Calculations on Ca3LaO4 in C2/m with r2SCAN yield an elongation of the equilibrium shape of 1.02, a flatness of the equilibrium shape of 1.083, a mean surface energy of the equilibrium shape of 0.70 J/m², a formation energy of a 5 nm particle of -3.004 eV per atom and a sphericity of the equilibrium shape of 0.89.
With r2SCAN, we obtain for ilmenite-type CuVO$_3$ in R$\bar{3}$ an elongation of the equilibrium shape of 1, a flatness of the equilibrium shape of 1.341, a share of the equilibrium shape on its main form of face of 51 %, a mean surface energy of the equilibrium shape of 0.64 J/m², a formation energy of a 5 nm particle of -1.864 eV per atom and a sphericity of the equilibrium shape of 0.90.
With r2SCAN+rVV10, we obtain for Ni2SnTe2 in P63/mmc an elongation of the equilibrium shape of 1, a flatness of the equilibrium shape of 3.01, a share of the equilibrium shape on its main form of face of 55 %, a mean surface energy of the equilibrium shape of 0.56 J/m², a formation energy of a 5 nm particle of -0.172 eV per atom and a sphericity of the equilibrium shape of 0.77.
With r2SCAN, we obtain for titanium molybdenum nitride (TiMoN$_2$) in Pmmn an elongation of the equilibrium shape of 1.26, a flatness of the equilibrium shape of 1.04, a share of the equilibrium shape on its main form of face of 53 %, a mean surface energy of the equilibrium shape of 2.312 J/m², a formation energy of a 5 nm particle of -1.014 eV per atom and a sphericity of the equilibrium shape of 0.93.
With r2SCAN+rVV10, we obtain for monoclinic Cu$_6$Sn$_5$ an elongation of the equilibrium shape of 1.03, a flatness of the equilibrium shape of 1.02, a share of the equilibrium shape on its main form of face of 12 %, a mean surface energy of the equilibrium shape of 1.09 J/m², a formation energy of a 5 nm particle of 0.139 eV per atom and a sphericity of the equilibrium shape of 0.97.
Calculations on tantalum platinum selenide (Ta$_2$PtSe$_7$) in C2/m with r2SCAN+D4 yield an elongation of the equilibrium shape of 1.44, a flatness of the equilibrium shape of 2.9, a share of the equilibrium shape on its main form of face of 63 %, a mean surface energy of the equilibrium shape of 0.29 J/m², a formation energy of a 5 nm particle of -0.651 eV per atom and a sphericity of the equilibrium shape of 0.68.
Calculations on calcium antimonide (Ca$_5$Sb$_3$) in P6$_3$/mcm with r2SCAN yield an elongation of the equilibrium shape of 1, a flatness of the equilibrium shape of 1.37, a share of the equilibrium shape on its main form of face of 37 %, a mean surface energy of the equilibrium shape of 0.63 J/m², a formation energy of a 5 nm particle of -1.026 eV per atom and a sphericity of the equilibrium shape of 0.94.
With r2SCAN, we obtain for trigonal La₈O₂₆PbSi₆Sr in P3, no. 143 (face: (1 0 0)) an elongation of the equilibrium shape of 1 and a share of the equilibrium shape on {100} of 0.0 %.
Calculations on yttrium cobalt germanide (YCo$_2$Ge$_2$) in I4/mmm with r2SCAN yield an elongation of the equilibrium shape of 1, a flatness of the equilibrium shape of 1.49, a mean surface energy of the equilibrium shape of 1.413 J/m², a formation energy of a 5 nm particle of -0.370 eV per atom and a sphericity of the equilibrium shape of 0.89.
With r2SCAN, we obtain for scandium zirconium nitride (ScZr$_5$N$_6$) in C2/m an elongation of the equilibrium shape of 1, a flatness of the equilibrium shape of 1, a mean surface energy of the equilibrium shape of 1.586 J/m², a formation energy of a 5 nm particle of -1.821 eV per atom and a sphericity of the equilibrium shape of 0.81.
Calculations on scandium carbide (Sc$_3$C$_4$) in P4/mnc with r2SCAN yield an elongation of the equilibrium shape of 1.23, a flatness of the equilibrium shape of 1, a share of the equilibrium shape on its main form of face of 47 %, a mean surface energy of the equilibrium shape of 1.62 J/m², a formation energy of a 5 nm particle of -0.395 eV per atom and a sphericity of the equilibrium shape of 0.92.
With r2SCAN+rVV10, we obtain for indium molybdenum oxide (InMoO$_4$) in Cmmm an elongation of the equilibrium shape of 1.28, a flatness of the equilibrium shape of 1.31, a share of the equilibrium shape on its main form of face of 42 %, a mean surface energy of the equilibrium shape of 1.032 J/m², a formation energy of a 5 nm particle of -1.907 eV per atom and a sphericity of the equilibrium shape of 0.91.
Calculations on scandium antimonide (Sc$_2$Sb) in P4/nmm with r2SCAN yield an elongation of the equilibrium shape of 1, a flatness of the equilibrium shape of 1.17, a mean surface energy of the equilibrium shape of 0.987 J/m², a formation energy of a 5 nm particle of -0.709 eV per atom and a sphericity of the equilibrium shape of 0.90.
Calculations on lithium gadolinium telluride (LiGdTe$_2$) in R$\bar{3}$m with r2SCAN+rVV10 yield an elongation of the equilibrium shape of 1, a flatness of the equilibrium shape of 1.66, a share of the equilibrium shape on its main form of face of 45 %, a mean surface energy of the equilibrium shape of 0.46 J/m², a formation energy of a 5 nm particle of -1.387 eV per atom and a sphericity of the equilibrium shape of 0.85.
Calculations on terbium magnesium antimonide (TbMgSb) in I4/mmm with r2SCAN+rVV10 yield an elongation of the equilibrium shape of 1.09, a flatness of the equilibrium shape of 1, a share of the equilibrium shape on its main form of face of 47 %, a mean surface energy of the equilibrium shape of 0.99 J/m², a formation energy of a 5 nm particle of -0.693 eV per atom and a sphericity of the equilibrium shape of 0.94.
With r2SCAN, we obtain for manganese gallium carbide (Mn$_6$Ga$_2$C) in P4/mmm an elongation of the equilibrium shape of 1.02, a flatness of the equilibrium shape of 1, a share of the equilibrium shape on its main form of face of 44 %, a mean surface energy of the equilibrium shape of 1.58 J/m², a formation energy of a 5 nm particle of 0.005 eV per atom and a sphericity of the equilibrium shape of 0.93.